DFT results

[DD-PBE0] oxygen interstitial defect in amorphous In-Ga-Zn oxide of metal composition In:Ga:Zn = 1:3:2, at a site where it rests at charge 0 as a peroxide ion, with O bonded to Ga at 1.94 Å, Ga at 2.12 Å, and O bonded to Zn at 2.02 Å, Ga at 2.16 Å, Zn at 2.19 Å (remark: a learned potential made the glass; not checked against measurements, and a related check on crystals missed; a single hole may be bound too weakly; one site in one model; a lower form of another sort isn't counted): (-/0) level's depth below the conduction band minimum = 1.90 eV, (2-/-) level's depth below the conduction band minimum = 2.50 eV, (-/0) level relative to the valence band maximum = 2.02 eV, (2-/-) level relative to the valence band maximum = 1.42 eV
[rev-vdW-DF2//r2SCAN+rVV10] CoF₂ bulk (space group P42/mnm), etch reaction CoF2(s) + 2 Hhfac(g) → Co(hfac)2(g) + 2 HF(g) (remark: only r2SCAN+rVV10 has a lab check's verdict; another spin state is close in energy): overall reaction energy, normalised to the number of atoms removed = 0.81 eV
[HSE06-D3(BJ)//r2SCAN+rVV10] OH-covered a-InGaZnO₄ with 6.9 OH sites per nm², reaction OH* + EtOH → OEt* + H2O (surface group's replacement), A_cell = 1.16 nm² (remark: not checked against measurements; one patch of a glass that a learned potential made; the barrier may be largely the molecule's release from another site): intrinsic activation energy (adsorbed state to transition state) = 0.75 eV, E(TS) − E(separated reactants) = -0.25 eV, back-reaction barrier from the surface-bound products = 0.33 eV, maximum rise in energy from any state to a later one on the full reaction and desorption profile = 1.10 eV
[RPBE] a single Au adatom on Os(0001) (remark: the same calculation in r2SCAN+rVV10 missed its lab check on metal adatoms): E_b of the adatom relative to the free atom (negative = bound) = -2.776 eV
[r2SCAN+rVV10 on rev-vdW-DF2 geometries] bare Ni(111) substrate, ordered monolayer of the sulfonic acid C6H6O3S (R-SO3H → RSO3* + ½ H2, R = phenyl), packing density 4.81 molecules/nm², 2 per supercell (remark: not checked against measurements; uncertain by about 0.2 μB): spin moment of the ferromagnetic slab after coating minus that before = 0.0 μB per molecule
[r2SCAN+rVV10] SnS-type monolayer Pb₂SeTe with Pb and Se in the upper half and Pb and Te in the lower half, structural relaxation initialized in a polar state (remark: not checked against measurements): valence band maximum relative to the vacuum above, at 0.89 of the way from Γ to X = -4.472 eV, conduction band minimum relative to the vacuum above (at 0.11 of the way from X to S) = -3.139 eV
[DFT-r2SCAN] polar orthorhombic Hf₀.₂₅Zr₀.₇₅O₂ (space group 29) with cation-site Ca at 3.12% and compensating O vacancies on 1.56% of the O sublattice, zero external stress, single Zr₂₄Hf₇CaO₆₃ SQS cell, concerted ferroelectric switching by O migration across the cation layers via Pbcm (remark: the same calculation in r2SCAN+rVV10 missed its lab check; real films switch at far lower fields): intrinsic switching field from the maximum slope of the energy path, forward = 16.1 MV/cm, intrinsic coercive field from max. dE/dP along the path, backward switching = 16.3 MV/cm
[HSE06 on r2SCAN geometries] amorphous indium-gallium oxide (1:2 In:Ga), Ga atom (bonded to 5 O at 1.87 to 1.98 Å) (the lower in coupling of 2 such), melt-quench model no. 7, without defects (remark: such values missed their lab check; a learned potential made the glass): C_Q(⁷¹Ga) = 10.6 MHz
[PBEsol on HSE06 geometries] disilicon dinitride oxide (Si₂N₂O) (space group #36), B_Si–O_N pair, charge +1, spin 1/2, about C1 symmetry, nucleus: Si with 1 O at 1.61 Å and 3 N at 1.70 to 1.84 Å, 1.84 Å from the atom with the most spin: Voronoi spin population of the atom = -0.004 electrons
[DD-r2SCAN + one-dimensional multiphonon theory with HSE06 coupling] wurtzite gallium nitride (space group #186), As_N–v_N pair, spin magnetic moments of 1 and 0 μB in charge states +2 and +1, respectively (remark: one charge is never the lowest (negative U); from an extrapolated curve; such values missed their lab check badly, and real capture can be far faster): hole-capture cross section of the +1 charge state at 300 K, direct multiphonon process = 1.2e-16 cm²
[r2SCAN+rVV10//rev-vdW-DF2] C2 on the Si/Ti-terminated (0001) surface of Ti₅Si₃ (remark: the same calculation in rev-vdW-DF2 missed its lab check; run without spin, with rev-vdW-DF2's change with spin added; the program warned about an electronic state; an adsorbed atom has sunk below the surface): formation energy ΔE_f with respect to gaseous CH₄ and H₂ = 1.07 eV
[LAK on r2SCAN geometries] amorphous mixed oxide of indium, gallium and zinc in the atomic proportions 2:1:2, O atom (bonded to 3 In and 1 Zn; 3.21 Å from the defect) (the lower in coupling of 2 such) at an O vacancy with one H 2.2 Å away (charge -1; as H on metal; the missing O was bonded to 2 In and 1 Zn; the metals nearest to the vacant site are Zn at 1.7 Å, In at 2.0 Å, In at 2.4 Å, Zn at 2.9 Å and Ga at 3.5 Å) (remark: such values missed their lab check; a learned potential made the glass; metals trap two of the electrons, and in HSE06 such forms are almost never as stable as charge +1; the sign means little, as η is near 1): ¹⁷O quadrupolar coupling constant C_Q = -2.00 MHz